Calculated properties

At the r2SCAN+rVV10 level, a (111) slab of UP₂S₇ [Fddd] (outermost layer half a layer of S, subsurface half a layer of S and S) shows a surface energy γ of 0.28 J/m2. According to r²SCAN, a (101̄1) slab of lanthanum titanium oxide (La₄Ti₃O₁₂) [R3̄] (outermost layer O, subsurface Ti) has a surface energy γ of 1.50 J/m2. At the r2SCAN+U level, a (001) slab of hetaerolite (ZnMn₂O₄) (outermost layer half a layer of Zn, subsurface Mn₂O₄) shows a surface energy γ of 0.97 J/m2. According to r²SCAN, a (021) slab of calcium vanadium oxide (CaVO₃) [C2/m] (outermost layer 2 O, subsurface O) has a surface energy γ of 1.05 J/m2. According to r²SCAN, a (001) slab of tantalum cobalt aluminum antimonide (Ta₂Co₂AlSb) [I4̄2d] (outermost layer half a layer of Co, subsurface Ta₂AlSb) has a surface energy γ of 2.74 J/m2. At the r2SCAN+U level, a (100) slab of nickel titanium oxide (Ni₂TiO₄) [Fd3̄m] (outermost layer half a layer of Ni₂O₄, subsurface Ti) shows a surface energy γ of 1.55 J/m2. According to r²SCAN, a (111) slab of intermetallic Ru₂VGa [Fm3̄m] (outermost layer half a layer of Ga, subsurface Ru) has a surface energy γ of 3.21 J/m2. According to r²SCAN, a (100) slab of hafnium sulfide (HfS₂) [P2₁/m] (outermost layer 2 S, subsurface Hf) has a surface energy γ of 0.23 J/m2. At the r²SCAN level, the (111) surface of HfRh3 [Pm-3m] (ending in HfRh3 over HfRh3) shows a surface energy γ of 2.32 J/m2. At the r²SCAN level, a (101̄) slab of La₃BCCl₃ [P2₁/m] (outermost layer Cl, subsurface Cl and La) shows a surface energy γ of 0.35 J/m2. At the r²SCAN level, a (121) slab of zirconium copper oxide (Zr₆CuO) [P1̄] (outermost layer 2 Zr, subsurface Zr₂CuO) shows a surface energy γ of 1.64 J/m2. At the r²SCAN level, a (001) slab of copper magnesium gallium sulfide (CuMg₂GaS₄) [I4̄2m] (outermost layer half a layer of Mg, subsurface 2 S) shows a surface energy γ of 1.05 J/m2. According to r²SCAN, a (101) slab of europium cobalt arsenide (EuCo₂As₂) [I4/mmm] (outermost layer As, subsurface Co) has a surface energy γ of 1.15 J/m2. At the r²SCAN level, a (102) slab of barium lanthanum cobalt sulfide (BaLa₂CoS₅) [I4/mcm] (outermost layer La, subsurface S) shows a surface energy γ of 0.69 J/m2. At the r²SCAN level, the (001) surface of Sc3IrC4 [Immm] (ending in Sc over 2 C) shows a surface energy γ of 2.02 J/m2. At the r²SCAN level, a (101̄0) slab of intermetallic Mg₃In [P6₃/mmc] (outermost layer 2 Mg, subsurface MgIn) shows a surface energy γ of 0.63 J/m2. At the r2SCAN+rVV10 level, a (201̄) slab of chromium titanium telluride (Cr₂TiTe₆) [C2/m] (outermost layer 2 Te, subsurface Te) shows a surface energy γ of 0.20 J/m2. According to r²SCAN, the (110) surface of Li2Sn5 [P4/mbm] (ending in 2 Sn over Li) has a surface energy γ of 0.46 J/m2. At the r²SCAN level, a (0001) slab of GeNb₃S₆ [P6₃/mcm] (outermost layer half a layer of Ge, subsurface 3 S) shows a surface energy γ of 0.11 J/m2. At the r²SCAN level, a (112̄0) slab of SrYSi₄N₇ [P6₃mc] (outermost layer N (out of SiN₂), subsurface SiN (out of SiN₂) and SrYSi₂N₃) shows a surface energy γ of 1.82 J/m2. At the r²SCAN level, the (010) surface of Mg3Nb2O8 [Cmce] (ending in O over MgNb) shows a surface energy γ of 1.42 J/m2. According to r²SCAN, a (101) slab of CeMnAsO [P4/nmm] (outermost layer Ce, subsurface MnO) has a surface energy γ of 1.01 J/m2. At the r2SCAN+rVV10 level, a (101̄) slab of zirconium selenide (ZrSe₃) [P2₁/m] (outermost layer half a layer of Se, subsurface Zr, half a layer of Se and Se) shows a surface energy γ of 0.41 J/m2. According to r²SCAN, the (001) surface of La2AgSn2 [C2/m] (ending in La over Sn) has a surface energy γ of 0.84 J/m2. At the r²SCAN level, a (001) slab of praseodymium nickel germanide (PrNiGe₂) [Cmcm] (outermost layer PrNiGe₂, subsurface PrNiGe₂) shows a surface energy γ of 1.12 J/m2. At the r²SCAN level, a (101̄) slab of CaAsO₃ [P1̄] (outermost layer As, subsurface O) shows a surface energy γ of 0.43 J/m2. According to r²SCAN, a (100) slab of intermetallic TiW₇ [Im3̄m] (outermost layer half a layer of W, subsurface TiW₃) has a surface energy γ of 4.06 J/m2. According to r²SCAN, a (0001) slab of Nb₂O₃F₃ [R3̄m] (outermost layer half a layer of F, subsurface Nb) has a surface energy γ of 0.70 J/m2. At the r²SCAN level, a (110) slab of cadmium zinc oxide (Cd₃ZnO₄) [Pmn2₁] (outermost layer Cd, subsurface O and Cd) shows a surface energy γ of 0.98 J/m2. At the r²SCAN level, a (101) slab of intermetallic Hf₂Cd [I4/mmm] (outermost layer half a layer of Cd, subsurface Hf) shows a surface energy γ of 1.86 J/m2. According to r2SCAN+rVV10, the (010) surface of Hg3CdTe4 [Pmn21] (ending in HgCdTe2 over Hg2Te2) has a surface energy γ of 0.26 J/m2. According to r²SCAN, a (001) slab of barium magnesium silicide (BaMgSi) [P4/nmm] (outermost layer Ba, subsurface Si) has a surface energy γ of 0.29 J/m2.